Compound & Space group & System & Functional & Remark & Result \\
\hline
Cu$_{3}$SbSe$_{3}$ & Pnma & antimony on the copper site, direct coordinates 0.21 0.25 0.05, Wyckoff symbol 4c & r²SCAN with HSE06 band edges & further charges may be stable & zero phonon line (electron capture at charge +2) 0.72 eV; relaxation energy (electron capture at charge +2) 0.20 eV; mean phonon energy (electron capture at charge +2) 13 meV; lower bound on the Huang Rhys factor (electron capture at charge +2) 15.6; classical barrier to nonradiative capture (electron capture at charge +2) 0.34 eV; emission peak if radiative (electron capture at charge +2) 0.52 eV \\
Ga$_{2}$Y$_{4}$O$_{9}$ & P2$_{1}$/c & vacant gallium site, at (0.09, 0.67, 0.39) on a 4e lattice site & r²SCAN with HSE06 band edges & further charges may be stable & emission width at 300 K (electron capture at charge -2) 0.71 eV \\